compound; space group; system; method; result
Hg2TlI; Cmcm; -; r²SCAN+rVV10; magnetization M 0.0 μ_B/atom
TaMoSe; P4/nmm; -; r²SCAN+rVV10; magnetization M 0.0 μ_B/atom
chalcopyrite copper aluminium ditelluride; -; -; r2SCAN; atomic volume 27 Å³/atom
TlCo2PtO6; Cmcm; (001) surface; r2SCAN; work function φ 4.8 eV
Al2Si4O10(O2); P-1; interstitial Cl; the study of a defect (r²SCAN+rVV10, against HSE06's band edges); "ΔHf of the defect at EF = E_VBM + Eg/2 in its most favorable growth limit 1.46 eV; formation energy of interstitial Cl at mid-gap, referenced to elemental Cl 0.26 eV"
AlF4; I41/amd; -; HSE06; calculated smallest valence-to-conduction band separation at the same k-point 7.07 eV
magnesium monosulfide; F-43m; -; r²SCANh; calculated band gap 4.7 eV
La6Cu16Al7; Fm-3m; -; r2SCAN; "ρ_calc 6.66 g/cm³; atomization energy per atom 4.10 eV per atom; DOS at the Fermi level 0.60 per eV per atom"
In2Si4O9; P63/m; -; r2SCAN; atomic volume 12 Å³/atom
Be2AsI; I-42d; -; r2SCAN; formation energy per atom -0.3 eV per atom
Na2Si2O5; I-4; -; r2SCAN; bulk modulus B0 37 GPa
Cs3NaCu2Te2S (100); Cmcm; -; r2SCAN; γ_surf 0.2 J/m²
BiSbO3; Imma; -; r2SCAN; bulk modulus B0 23 GPa
NiPd3Si4; P21/m; -; r2SCAN; magnetization M 0.0 μ_B/atom
TiB4O2N4; P-1; -; r²SCANh; calculated band gap 1.6 eV
Pd9Te8; Fm-3m; -; r2SCAN; formation energy per atom -0.3 eV per atom